formula & system & method & remark & result \\
\hline
dried amorphous SiO$_2$ surface with strained, exposed Si and a free OH density of 1.4 nm⁻² & surface O atom (bonded to H and Si, and to Al of the adsorbate; 0.3 Å below the adsorbate-free surface's top heavy atom) beside intact adsorbed AlCl3, coverage 0.69 per nm² & HSE06 ΔSCF on r2SCAN+rVV10 geometries & its lab check passed, but had no case like this; one small patch, and a learned potential made the glass; the surface is metastable, as it has a lower form; at best metastable, as a reacted form is lower & O 1s XPS binding energy referred to the vacuum level of the surface before adsorption and calibrated to a single measured peak 540.42 eV; XPS chemical shift of O 1s from the substrate component 2.26 eV \\
aminated monoclinic HfO$_2$(001) (bridging NH$_2$: 3.8 nm⁻², bridging OH: 3.8 nm⁻²) & O atom (in C5H7O2; bonded to C, and to Hf of the surface) of reacted acetylacetone (enol) (split into C5H7O2 (on Hf) and H (on N)), coverage 0.95 per nm² & PBEsol ΔSCF on r2SCAN+rVV10 geometries & its lab check passed, but had no case like this; the surface is metastable, as it has a lower form; other products may be lower & O 1s XPS binding energy referred to the vacuum level of the surface before adsorption and calibrated to a single measured peak 536.54 eV; XPS chemical shift of O 1s from the substrate component 1.73 eV \\
am-Al$_2$O$_3$ with a surface OH concentration of 7.2 per nm² & surface O atom (bonded to 3 Al; accepting an H bond from O; 2.9 Å below the adsorbate-free surface's top heavy atom) beside intact adsorbed BCl3, coverage 0.90 per nm² & r2SCAN ΔSCF on r2SCAN+rVV10 geometries & its lab check passed, but had no case like this; one small patch, and a learned potential made the glass; the surface is metastable, as it has a lower form; a bond of the surface opens & O 1s XPS binding energy referred to the vacuum level of the surface before adsorption and calibrated to a single measured peak 535.90 eV; XPS chemical shift of O 1s from the substrate component -0.13 eV; initial-state term of ΔE$_B$(O 1s) relative to the substrate line -0.22 eV; O 1s core-level shift from the substrate line (final-state part only) 0.09 eV \\